formula, space group, system, functional, remark, result
trigonal Ge2Si5C5, "P3m1, No. 156", "neutral vacant germanium site (3-fold site), calculated in a cell of 48 atoms", r²SCAN+SOC, -, density of states within about 0.4 eV of the Fermi level 0.181 states/eV per atom
tetragonal HfRhPtAl, "I-4m2, No. 119", "gallium dopant on an aluminum site, sublattice concentration 1/8", r²SCAN+D3(BJ)-ATM+SOC, -, density of states within about 0.4 eV of the Fermi level 0.267 states/eV per atom
monoclinic Sc2Ir3Rh3B4, "P2/m, No. 10", "ruthenium dopant on an iridium site (site 1 of 2), sublattice concentration 1/6", r²SCAN, -, density of states within about 0.4 eV of the Fermi level 0.305 states/eV per atom; spin polarisation near the Fermi level 15.82 %; largest spin moment on one atom 0.221 μB
trigonal Zr2TiNb3N6, "P3m1, No. 156", -, r²SCAN+rVV10, -, density of states within about 0.4 eV of the Fermi level 0.340 states/eV per atom
Pt2Si3, P63/mmc, -, SOGGA, -, density of states within about 0.4 eV of the Fermi level 0.276 states/eV per atom
Pt4Ni3Al2, C2/m, -, vdW-DF, -, density of states within about 0.4 eV of the Fermi level 1.009 states/eV per atom
orthorhombic Co2Te2ClBr, "Pmm2, No. 25", -, r²SCAN+rVV10, doubtful, density of states within about 0.4 eV of the Fermi level 0.474 states/eV per atom
HfTaNb4N6, P-6m2, "Bi substituting for Nb (site 1 of 2), 25% Bi", GGA-PBEsol, -, density of states within about 0.4 eV of the Fermi level 0.276 states/eV per atom
tetragonal MgIn2Bi, "P4/mmm, No. 123", "thallium dopant on an indium site, sublattice concentration 1/16", r²SCAN, -, density of states within about 0.4 eV of the Fermi level 0.405 states/eV per atom
Cr4AlB6 MAB phase, -, -, DFT-LDA, -, density of states within about 0.4 eV of the Fermi level 0.546 states/eV per atom
Ga3NPSb, C2, "Se substituting for Sb, 1 in 5", r²SCAN, -, density of states within about 0.4 eV of the Fermi level 0.121 states/eV per atom
monoclinic Ta5C2N3, "Cm, No. 8", "niobium dopant on a tantalum site (site 5 of 5), sublattice concentration 1/15", r²SCAN, -, density of states within about 0.4 eV of the Fermi level 0.450 states/eV per atom
tetragonal La2Pd5P2, "P4/mmm, No. 123", "neutral phosphorus self-interstitial, calculated in a cell of 36 atoms", HSE, -, density of states within about 0.4 eV of the Fermi level 0.235 states/eV per atom
B2 RhAl, -, "molybdenum dopant on an aluminum site, sublattice concentration 1/16", HSE, -, density of states within about 0.4 eV of the Fermi level 0.274 states/eV per atom; spin polarisation near the Fermi level 18.78 %; largest spin moment on one atom 1.729 μB
tetragonal TiV2Ir, "P42/mmc, No. 131", "neutral vacant titanium site, calculated in a cell of 32 atoms", r²SCAN, -, density of states within about 0.4 eV of the Fermi level 0.820 states/eV per atom
Mg7Sc, I4/mmm, -, r²SCAN, -, density of states within about 0.4 eV of the Fermi level 0.511 states/eV per atom
monoclinic Y6PtTe3S2, "C2/m, No. 12", "bromine dopant on a sulfur site, sublattice concentration 1/8", r²SCAN, -, density of states within about 0.4 eV of the Fermi level 0.412 states/eV per atom
Mo2Se3Te, Pm, -, optB86b-vdW, -, density of states within about 0.4 eV of the Fermi level 0.315 states/eV per atom
cubic YAuAgAl, "F-43m, No. 216", "neutral yttrium on the gold site, calculated in a cell of 32 atoms", HSE, -, density of states within about 0.4 eV of the Fermi level 0.290 states/eV per atom
tetragonal Sr3CaAg4, "P4/mmm, No. 123", -, HISS, -, density of states within about 0.4 eV of the Fermi level 0.606 states/eV per atom
Heusler HfCu2Al, -, "neutral vacant copper site, calculated in a cell of 32 atoms", GAM, -, density of states within about 0.4 eV of the Fermi level 0.298 states/eV per atom
orthorhombic CuTl2PbN6O12, "Fmmm, No. 69", -, GGA-PBEsol, doubtful, density of states within about 0.4 eV of the Fermi level 0.169 states/eV per atom
tetragonal Mn3RuIn4Sn4, "P4, No. 75", -, r²SCAN, -, density of states within about 0.4 eV of the Fermi level 0.469 states/eV per atom; spin polarisation near the Fermi level -20.07 %; largest spin moment on one atom 3.443 μB
tetragonal CuFeCo4Se8, "I-4m2, No. 119", "neutral vacant selenium site (next to 3 Co and 1 Cu), calculated in a cell of 28 atoms", EV93, not the ground state; doubtful, density of states within about 0.4 eV of the Fermi level 0.571 states/eV per atom; spin polarisation near the Fermi level -11.93 %; net spin moment of the cell 5.26 μB; largest spin moment on one atom 2.935 μB
monoclinic Ti3VGeSi7, "P2, No. 3", "neutral vacant silicon site (site 6 of 7), calculated in a cell of 36 atoms", r²SCAN+SOC, -, density of states within about 0.4 eV of the Fermi level 0.401 states/eV per atom
trigonal Ga5AlN3As3, "P31m, No. 157", -, WC, -, density of states within about 0.4 eV of the Fermi level 0.136 states/eV per atom
tetragonal BaMg2AgGe, "I4mm, No. 107", "neutral germanium on the silver site, calculated in a cell of 25 atoms", vdW-DF-cx, -, density of states within about 0.4 eV of the Fermi level 0.382 states/eV per atom
trigonal CoAu2CuSn4, "P3m1, No. 156", "neutral vacant tin site (next to 3 Au and 3 Cu), calculated in a cell of 32 atoms", GGA-PBEsol, -, density of states within about 0.4 eV of the Fermi level 0.544 states/eV per atom
MoPtNi2, I4/mmm, "neutral Mo vacancy, 32-atom cell", r²SCAN, -, density of states within about 0.4 eV of the Fermi level 0.820 states/eV per atom
trigonal Mo3SnS4Se4, "P3m1, No. 156", "arsenic dopant on a sulfur site (site 2 of 4), sublattice concentration 1/12", r²SCAN, -, density of states within about 0.4 eV of the Fermi level 0.197 states/eV per atom
tetragonal Y2RuPt3Ga4, "P-4m2, No. 115", "neutral vacant ruthenium site, calculated in a cell of 40 atoms", HSE, -, density of states within about 0.4 eV of the Fermi level 0.393 states/eV per atom
tetragonal BaV2P2, "I4/mmm, No. 139", -, rev-vdW-DF2, -, density of states within about 0.4 eV of the Fermi level 0.699 states/eV per atom